Computed values

Crystal & System & Theory & Remark & Relative energy with respect to the ferroelectric Pca2_1 film [meV per formula unit] \\
\hline
Pca2₁ HfO₂ with La on 6.25% and Ta on 6.25% of the cation sites & polar-phase (001) in-plane lattice, ε∥ = +2%, this phase in its lowest-energy epitaxial orientation, single quasirandom Hf₂₈La₂Ta₂O₆₄ supercell & DFT-r2SCAN & not checked against measurements & -11.5 \\
antipolar orthorhombic (Pbca) Hf0.5Zr0.5O2 with Gd on 12.5% of the cation sites and compensating vacancies on 3.12% of the O sites & clamped to the polar phase's (111) plane at +2% biaxial strain, in its own lowest orientation, one quasi-random Hf14Zr14Gd4O62 cell & r2SCAN+rVV10 & not checked against measurements; the polar phase is strongly distorted & -8.6 \\
polar orthorhombic (Pca21) ZrO2 with La on 12.5% of the cation sites and compensating vacancies on 3.12% of the O sites & clamped to the polar phase's (111) plane at 0% biaxial strain, in its own lowest orientation, one quasi-random Zr28La4O62 cell & r2SCAN+rVV10 & not checked against measurements; the polar phase is strongly distorted; the best-oriented polar phase is strongly distorted & 0.0 \\
antipolar o-HfO₂ (Pbca) with 6.25% Ca cation substitution compensated by 3.12% vacancies on the O sublattice & polar-phase (001) in-plane lattice, ε∥ = 0%, this phase in its lowest-energy epitaxial orientation, single quasirandom Hf₃₀Ca₂O₆₂ supercell & DFT-r2SCAN & not checked against measurements & -15.8 \\
antipolar orthorhombic (Pbca) Hf0.5Zr0.5O2 with Lu on 6.25% of the cation sites and compensating vacancies on 1.56% of the O sites & clamped to the polar phase's (111) plane at +2% biaxial strain, in its own lowest orientation, one quasi-random Hf15Zr15Lu2O63 cell & DFT (LDA) & not checked against measurements & -9.1 \\
polar orthorhombic (Pca21) ZrO2 with uncompensated vacancies on 1.56% of the O sites & clamped to the polar phase's (001) plane at +2% biaxial strain, in its own lowest orientation, Zr32O63 cell & DFT-PBEsol & not checked against measurements & -7.8 \\
antipolar orthorhombic Pbca ZrO₂ & in-plane cell vectors of the polar phase's (101) plane scaled by -1% biaxial strain, own orientation of lowest energy & DFT-PBEsol & not checked against measurements & -14.9 \\
Er-doped polar orthorhombic ZrO₂ (Pca2₁) with Er on 6.25% of cation sites and charge-compensating vacancies on 1.56% of O sites & polar-phase (001) in-plane lattice, ε∥ = +2%, this phase in its lowest-energy epitaxial orientation, single quasirandom Zr₃₀Er₂O₆₃ supercell & HSE06 on r2SCAN+rVV10 geometries & not checked against measurements & -14.7 \\